Within r2SCAN, LaIn2O4I in P4/mmm is found to have a density of 6.293 g cm⁻³, an average nearest-neighbor distance of 2.372 angstrom, a unit-cell edge length a of 3.992 angstrom, a c-axis length of 9.265 angstrom and a mean bond length between the In site and its 4 nearest neighbours of 2.131 angstrom.
the Mo-Co compound MoCo2 in Cmcm (at 5 gigapascals) was studied in r2SCAN, where its volume per atom equals 12 A^3/atom.